- (CH3)2NNH2* → CH3N(CH2)NH2* + H* on Ir(111) already carrying 7.8 × 10¹⁴ CO/cm², A = 1.03 nm²: r2SCAN+rVV10//rev-vdW-DF2 (remark: the same calculation in rev-vdW-DF2 missed its lab check on clean surfaces' barriers; the layer rearranges into a higher form than its reference, and a lower one may exist) forward activation barrier from the adsorbed reactant 1.09 eV, transition-state energy relative to that on the clean surface, both referenced to the gas phase 0.94 eV
- reaction Rh(EtCp)(cod)* → Rh(cyclo[CH2CH2CHCHCH2CHCHCH])(EtCp)* + H* on Rh(211) precovered with 7.9 NH per nm², 1.78 nm² cell, cod: 1,5-cyclooctadiene: r2SCAN+rVV10//rev-vdW-DF2 (remark: the same calculation in rev-vdW-DF2 missed its lab check on clean surfaces' barriers; the slab's lower magnetic state isn't used) forward activation barrier from the adsorbed reactant 0.95 eV
- N2O* → N2* + O* on Mo(110) already carrying 10.7 × 10¹⁴ CO/cm², A = 1.12 nm²: rev-vdW-DF2 (remark: this method missed its lab check on clean surfaces' barriers; an adsorbed state may be short-lived; the layer rearranges into a higher form than its reference, and a lower one may exist) forward activation barrier from the adsorbed reactant 0.18 eV
- acac ligand detachment from Ru(acac)3* to give Ru(acac)2* + acac* on Ru(0001) with Zn preadsorbed at 15.7 × 10¹⁴ atoms/cm², 1.59 nm² cell, acac: acetylacetonate: r2SCAN+rVV10//rev-vdW-DF2 (remark: the same calculation in rev-vdW-DF2 missed its lab check on clean surfaces' barriers; DFT didn't follow the whole path) forward activation barrier from the adsorbed reactant 0.46 eV, E_a,app (from the gas-phase reactant) -0.28 eV